Q: What does r2SCAN+rVV10 with HSE06 band edges give for P-3m1 ZrS2(0001) on P-62m CaAgP(10-10)?
A: The valence band step from CaAgP to ZrS2 is -1.36 eV and the conduction band step from CaAgP to ZrS2 is 0.17 eV.

Task: estimate the r2SCAN+rVV10 result for trigonal La2O2Se(01-11) on an enargite-type Cu3PSe4(010) substrate.
Answer: work of separation (WoS) 0.50 J/m^2, shortest interfacial contact distance 2.40 Å and interfacial dipole -0.65 eV

Task: estimate the r2SCAN with HSE06 band edges result for a TiTe contact on β-Ga2O3(001) (remark: this method failed its lab check).
Answer: φBn -0.07 eV and φBp 4.26 eV

Q: What does DFT-r2SCAN give for the Ta0.7Y0.3O2.2–GaN interface (remark: a learned potential made the glass)?
A: The gate insulator density ρ_ins is 6.645 g/cm³ and the electronic dielectric constant of the gate insulator is 3.810.

Task: estimate the DFT-r2SCAN result for an Ir2Si contact on CdSe(0001).
Answer: specific interfacial energy 0.95 J/m^2

Task: estimate the DFT-r2SCAN result for the crystalline NbAlC2–HfO2 interface, with 7 interfacial O atoms per nm² (remark: a learned potential made the glass; this method failed its lab check).
Answer: effective work function (EWF) 4.079 eV

Q: What does r2SCAN with HSE06 band edges give for the crystalline TaZrN2–ZrO2 interface, with 4.5 interfacial O atoms per nm² (remark: a learned potential made the glass; doubtful)?
A: The φBp is 3.701 eV.

Task: estimate the r2SCAN+rVV10 result for tetragonal CsN3(112) on a trigonal Er2O2Se(01-11) substrate.
Answer: work of separation (WoS) 0.51 J/m^2, shortest interfacial contact distance 2.45 Å and interfacial dipole -1.73 eV

Q: What does r2SCAN with hybrid band edges give for the Ta0.6Sc0.4O2.1–4H-SiC interface (remark: a learned potential made the glass)?
A: The valence band offset (barrier for holes from 4H-SiC into Ta0.6Sc0.4O2.1) is 2.132 eV.

Q: What does r2SCAN+rVV10 give for Sn(100) on TaN(11−20) (ε-TaN structure)?
A: The interfacial cleavage energy is 1.02 J/m^2, the work of adhesion (lesser of the work of separation and twice the metal surface energy) is 1.02 J/m^2 and the interfacial spacing d is 2.33 Å.

Q: What does DFT-r2SCAN give for Re on InGaAs2(110)?
A: The specific interfacial energy is 1.30 J/m^2.

Q: What does r2SCAN+rVV10 give for P42/nmc HfO2(001), distorted by relaxation, on Fm-3m TiC(100) (remark: this method missed its lab check)?
A: The bulk-crystal DC dielectric constant of the film material in the thickness direction is 16.9 and the bulk high-frequency dielectric constant of the film material along the film normal is 4.48.

Task: estimate the r2SCAN+rVV10 result for tetragonal Hf3Si2(110) on a cubic GaSb(110) substrate (remark: this method failed a lab check: work of separation).
Answer: work of separation (WoS) 2.52 J/m^2

Task: estimate the r2SCAN+rVV10 with HSE06 band edges result for PdS2 on MoTeSe.
Answer: conduction band step from MoTeSe to PdS2 0.170 eV

Task: estimate the r2SCAN+rVV10 result for Mo(100)/1L-PtTe2 (remark: the sheet didn't stay whole).
Answer: unrelaxed work of adhesion 2.861 J/m^2, height of the monolayer above the substrate surface 2.135 Å, contact work function 3.911 eV and ΔE_vac on adding the sheet 0.770 eV

Q: What does r2SCAN+rVV10 give for cubic PrH2(111) on a zircon-type ZrSiO4(100) substrate (remark: this method failed a lab check: work of separation)?
A: The work of separation (WoS) is 1.31 J/m^2.

Task: estimate the r2SCAN+rVV10 result for orthorhombic TiGe2(010) on a cubic GaSb(111)A substrate (remark: this method failed a lab check: work of separation).
Answer: work of separation (WoS) 1.24 J/m^2

Task: estimate the r2SCAN+rVV10 result for P63/mmc Tc(10-10) on I4/mmm Gd2BiO2(101).
Answer: work of separation (WoS) 1.93 J/m^2, shortest interfacial contact distance 2.06 Å and contact potential difference Φ(Tc) − Φ(Gd2BiO2) 0.97 eV

Task: estimate the r2SCAN+rVV10 result for K(110) on LaAlO3(11−20) (rhombohedral perovskite structure).
Answer: interfacial spacing d 2.57 Å

Task: estimate the r2SCAN with HSE06 band edges result for an ErAu contact on ZnSe(110) (remark: this method failed its lab check; 4f levels left out).
Answer: φBn 0.08 eV and φBp 2.21 eV

Q: What does r2SCAN+rVV10 give for tetragonal CoPt(001) on a cubic MnS(100) substrate?
A: The shortest interfacial contact distance is 2.48 Å and the interfacial dipole is 1.37 eV.

Task: estimate the r2SCAN+rVV10 with HSE06 band edges result for the orthorhombic LaAsTe(001)/monoclinic MgGeO3(110) interface.
Answer: valence band step from MgGeO3 to LaAsTe 4.19 eV and conduction band step from MgGeO3 to LaAsTe 0.06 eV

Task: estimate the r2SCAN with HSE06 band edges result for a Ca5Au2 contact on CdTe(001) (remark: this method failed its lab check).
Answer: φBn -0.36 eV and φBp 1.61 eV

Task: estimate the DFT-r2SCAN result for Te replacing As at the interface between In0.25Ga0.75As and the GaAs(001) substrate (at a coverage of 0.78 × 10¹⁴ atoms cm⁻²).
Answer: impurity segregation energy (interface minus bulk GaAs) -0.08 eV and impurity segregation energy (interface minus bulk In0.25Ga0.75As) 0.06 eV

Q: What does r2SCAN+rVV10 give for cubic TiN(100) on an orthorhombic Sr3As4(010) substrate (remark: this method failed a lab check: work of separation)?
A: The work of separation (WoS) is 0.65 J/m^2.

Task: estimate the r2SCAN+rVV10 result for orthorhombic NiSi(001) on a hexagonal BaAgSb(10-10) substrate.
Answer: shortest interfacial contact distance 2.46 Å and interfacial dipole 0.93 eV

Q: What does DFT-r2SCAN give for the largely disordered CdMo–Al2O3 interface, with 2 interfacial O atoms per nm² (remark: a learned potential made the glass)?
A: The work function of the separated electrode is 4.531 eV and the unrelaxed W_sep is 1.795 J/m^2.

Q: What does r2SCAN+rVV10 give for the W(110)/LiGaO2(010) interface (remark: the interface didn't stay intact; this method failed a lab check: a work of adhesion's change between two substrates)?
A: The interfacial cleavage energy is 2.19 J/m^2, the work of adhesion (lesser of the work of separation and twice the metal surface energy) is 2.19 J/m^2 and the equilibrium contact angle is 116 °.

Task: estimate the r2SCAN with HSE06 band edges result for the epitaxial HfO2–Si(100) interface, with 4 added O atoms (remark: this method failed its lab check).
Answer: valence band offset (barrier for holes from Si into HfO2) 4.30 eV and barrier from the valence band of Si to the conduction band of HfO2 1.20 eV

Task: estimate the r2SCAN+rVV10 result for Pnma PtGe(101) on R3m InGaZnO4(11-20) (remark: this method failed a lab check: work of separation).
Answer: work of separation (WoS) 1.31 J/m^2

Task: estimate the DFT-r2SCAN result for a La contact on AlAs(110).
Answer: specific interfacial energy -2.24 J/m^2

Q: What does r2SCAN+rVV10 give for the Ni(001)/Ti-terminated PbTiO3(100) interface?
A: The interfacial spacing d is 1.85 Å.